Simulation summary

## Hf₀.₅Zr₀.₅O₂ in the tetragonal P42/nmc structure with Ca replacing 3.12% of the cations, charge-balanced by vacancies on 1.56% of the O sites, 0 GPa, Zr₁₆Hf₁₅CaO₆₃ quasirandom supercell, single configuration
r2SCAN+rVV10 results
density: 8.070 g/cm³
effective polar phonon frequency: 183 cm-1

## N₂H₄ on the silanol-free α-quartz SiO₂(0001) surface terminated by Si–O–Si bridges, adsorbed without dissociation, 0.70/nm²
RPBE-D3//r2SCAN+rVV10 results
remark: not checked against measurements
adsorption energy (negative if bound): -0.26 eV

## bromine-passivated (2×1) reconstruction of the silicon (001) surface, outside the reaction site, reaction B2H6(g) → BH3* + BH3(g) (dissociative adsorption) at the two atoms of one dimer (bare Si and bare Si), cell cross-section 2.36 nm² parallel to the surface
RPBE//r2SCAN+rVV10 results
remark: not checked against measurements
adsorption energy before reaction (negative if bound): 0.18 eV
reaction energy (from the separated reactants to the separated products): 0.29 eV

## the reaction Al(C2H5)2F* → Al(C2H5)F* + C2H5* on Al/Ir-terminated IrAl(110)
rev-vdW-DF2 results
remark: this method missed its lab check
activation barrier from the adsorbed reactant: 0.15 eV
energy of the transition state relative to the gas-phase reactant: -2.11 eV

## copper [Fm-3m], Si substituting for Cu at the unstable stacking fault for 1/6[11-2] slip on (111)
DFT (r2SCAN) results
Bader charge of Si (on the site nearest the fault plane): 0.10 e
distance from Si to its nearest atom (on the site nearest the fault plane): 2.454 Å
Bader charge of Si (far from the fault): 0.10 e
distance from Si to its nearest atom (far from the fault): 2.521 Å
relaxation volume (far from the fault): 0.7 Å³

## gaseous HfCl4(SMe2)⁻, doublet, anion of: tetrachloro(dimethyl sulfide)hafnium
ωB97X-D3(BJ) results
shortest Hf-Cl distance (center to ligand): 2.427 Å
longest Hf-Cl distance (center to ligand): 2.468 Å
Hf-S distance: 2.697 Å
smallest Cl-Hf-Cl angle: 92 degrees
largest Cl-Hf-Cl angle: 150 degrees
smallest Cl-Hf-S angle: 79 degrees

## the Ta adatom on Si-terminated CuAl2-type Ta2Si(211), ideal cut
r2SCAN + transition-state theory with r2SCAN vibrations results
remark: this method missed its lab check on pure metals' adatoms; its lowest form is Ta on Si's site plus Si adatom; may include the magnetism of the slab's underside; another, rearranged cut of this plane is lower; this ideal face wouldn't be stable in equilibrium
log10 of the defect's own diffusion coefficient in cm²/s at 300 °C (along [-111]): -14.7
log10 of the surface mass-transport diffusivity δD in cm³/s at 100 °C (along [-111], stoichiometric crystal): -44.3
log10 of the surface mass-transport diffusivity δD in cm³/s at 300 °C (along [-111], stoichiometric crystal): -32.5
log10 of the surface mass-transport diffusivity δD in cm³/s at 400 °C (along [-111], stoichiometric crystal): -29.3

## aluminum nitride, C_{N}-Va_{N} associate, charge +3, spin 1/2, about Cs symmetry, nucleus: N with 4 Al at 1.80 to 1.92 Å, 3.1 Å from the atom with the most spin, mean of 2 alike
hybrid DFT (HSE06) results
principal ¹⁴N hyperfine value (smallest in size): -0.67 MHz
principal ¹⁴N hyperfine value (middle in size): -0.70 MHz
principal ¹⁴N hyperfine value (largest in size): 2.05 MHz
core-polarization part of the isotropic ¹⁴N hyperfine coupling: -0.76 MHz

## Langmuir–Hinshelwood reaction between MoO₂(NH₂)Br* and H* giving MoO₂(NH₂)* and HBr* on Mo/N-terminated beta-Mo₂N(001)
harmonic transition-state theory on r2SCAN+rVV10//rev-vdW-DF2 results
remark: the same calculation in rev-vdW-DF2 missed its lab check on barriers; the program warned about an electronic state; probably too high; no saddle, and the path may rise further
log10 of the forward rate constant in s⁻¹ (200 °C, per site at unit coverages): -14.4
log10 of the forward rate constant in s⁻¹ (300 °C, per site at unit coverages): -9.3
log10 of the forward rate constant in s⁻¹ (400 °C, per site at unit coverages): -5.7

## aqueous [BaCl(H₂O)₇]⁺ ion, distorted dodecahedral, singlet
B3LYP-D4/C-PCM with no outer waters results
highest harmonic wavenumber: 3847 cm-1

## amorphous InGaZnO4 (cooled at 270 K/ps), Ga atom (neighbours O at 1.79, 1.86, 1.86 and 1.89 Å; nearest metal Zn at 3.11 Å), defect-free, quenched sample 2
LAK ΔSCF on r2SCAN geometries results
remark: not checked against measurements; a learned potential made the glass
core-level Ga 2p binding-energy shift (relative to its element's mean in the defect-free film): 0.23 eV

## Ru [P63/mmc], under a constant hydrostatic pressure of 4 GPa, in tension along [2-1-10], other stresses relaxed, stress and strain counted from the hydrostatic state
RPBE results
true tensile stress (at 13.8% tensile strain): 28.4 GPa
true tensile stress (at 15% tensile strain): 26.9 GPa